Calculations on B$_{\mathrm{Al}}$–V$_{\mathrm{N}}$ in wurtzite AlN (P6$_{3}$mc) (charge 0, spin 1/2, about Cs symmetry, nucleus: Al with 4 N at 1.88 to 1.94 Å, 3.01 Å from the atom with the most spin) with r2SCAN on HSE06 geometries (remark: the isotropic part lacks core polarization) yield an isotropic hyperfine parameter a for ²⁷Al of 16.8 MHz and a ²⁷Al anisotropic hyperfine constant b (A∥ = a + 2b) of 0.85 MHz.
Calculations on the Si-H cleavage reaction between the HF$_{2}$⁻ anion and the native oxide layer on Si in aqueous media (cluster model: Si(OSiH$_{3}$)$_{2}$(SiH$_{3}$)-H) (3 further explicit waters, etchant at 1 mol/L, associative path) with ωB97M-V/SMD//B3LYP-D4 (remark: this method missed its lab check; the change with temperature is unreliable) yield a Gibbs energy of activation at 80 °C taken as the largest increase from the reactants or any preceding minimum of 68.7 kJ mol⁻¹ and a log10 k (Eyring, per bond, k in s⁻¹, 80 °C, 1 M etchant) of 2.7.
With hybrid DFT (HSE06), we obtain for C$_{\mathrm{O}}$–C$_{\mathrm{O}}$ in m-ZrO$_{2}$ (charge -1, spin 1/2, on the O site with 4 Zr at a mean 2.21 Å and the O site with 3 Zr at a mean 2.09 Å, about C1 symmetry, nucleus: Zr with 6 O at 2.03 to 2.51 Å and 1 C at 2.26 Å, 2.26 Å from the atom with the most spin) (remark: not checked against measurements; this charge is never the stable one) an e²qQ/h (⁹¹Zr) of 38.5 MHz and a quadrupolar asymmetry parameter η$_{Q}$ of 0.42.
Calculations on an ordered monolayer of the carboxylic acid C13H23F3O2 (R-COOH → RCOO* + H*, R = 12,12,12-trifluorododecyl, H* on a surface anion) on bare rutile SnO2(110) (2.33 molecules per nm², 1 per cell) with rev-vdW-DF2 (remark: this kind of calculation missed its lab check; sensitive to the slab's thickness; such changes were mostly too negative) yield a Φ$_{coated}$ − Φ$_{uncoated}$ (step in E$_{vac}$ at zero band bending) of -1.06 eV.